Task: estimate the PBEsol result for rhombohedral thallium(I) nitrate (TlNO<sub>3</sub>) [R3m].
Answer: bulk modulus K 17 GPa
In the lab, TlNO3 (Pnma) shows a bulk modulus of 23.5 GPa.

Q: What does HSE06+D3(BJ) give for trigonal In1 S1 Sb1 Se2 [P3m1]?
A: The bulk modulus K is 45 GPa.

Task: estimate the EAM (force field) result for Fe3CoNi [Cmcm] (remark: doubtful: it relaxed to a cell whose proportions differ from the given one's by over 8%).
Answer: bulk modulus K 163 GPa

Q: What does PBEsol give for tetragonal Au2 Pd1 Zn1 [P4mm]?
A: The bulk modulus K is 168 GPa.

Q: What does PBEsol give for monoclinic Ba1 Ca1 S4 Sr2 [P2/m]?
A: The bulk modulus K is 53 GPa.

Q: What does PBEsol give for orthorhombic As1 Mg1 P1 Si1 [I2<sub>1</sub>2<sub>1</sub>2<sub>1</sub>]?
A: The bulk modulus K is 69 GPa.

Task: estimate the HSE06 result for MgLaAuGe2 [I-4m2].
Answer: bulk modulus K 80 GPa

Q: What does EAM (force field) give for orthorhombic Al1 Cu1 Pt1 [Imm2] (remark: doubtful: it relaxed to a cell whose proportions differ from the given one's by over 8%)?
A: The bulk modulus K is 159 GPa.